{"formula": "bare Rh(111)", "case": "surface Rh atom (bonded to 9 Rh, and to Cl of the adsorbate; 0.1 Å above the adsorbate-free surface's top heavy atom; one of 7 alike) beside the adsorbed product of the step WCl4* → WCl3* + Cl* (earlier: WCl5 dissociates at its bond to Cl), coverage 1.01 per nm²", "xc": "RPBE ΔSCF on r2SCAN+rVV10 geometries", "remark": "its lab check passed, but had no case like this; the product may have lower forms", "E_B(Rh 3d5/2) (E_F = 0, calibrated to one experimental line) [eV]": 306.90, "ΔE_B(Rh 3d5/2) relative to the substrate line [eV]": -0.32}